Computed values

LDA on r2SCAN+rVV10 geometries gives a short-circuited TiN(111)/Hf<sub>0.5</sub>Zr<sub>0.5</sub>O<sub>2</sub>(001)/TiN(111) capacitor with a polar Pca2_1 film and Ti-terminated electrodes (8 cation planes thick, ordered alloy, rock-salt TiN strained to fit the film, abrupt single-domain model, polarization counted from cubic fluorite, polarized from bottom to top, with one added H atom in the top electrode, one per 79 Å², neutral cell) (remark: not checked against measurements; the film became distorted at an interface) a formation energy of the added H, relative to H<sub>2</sub> at 0 K, uncorrected of 1.75 eV. spin-polarized r2SCAN+rVV10 on geometries relaxed without spin predicts that a short-circuited Pt(111)/wurtzite Al<sub>0.67</sub>Sc<sub>0.33</sub>N(0001)/Pt(111) capacitor (8 cation planes thick, ordered alloy with zigzag chains of the rarer cation, fcc Pt strained to fit the film, abrupt single-domain model, polarized from bottom to top, with one added H atom in the layer of cation plane 5 from the bottom, one per 55 Å², neutral cell) (remark: not checked against measurements) has a formation energy of the added H, relative to H<sub>2</sub> at 0 K, uncorrected of 0.53 eV.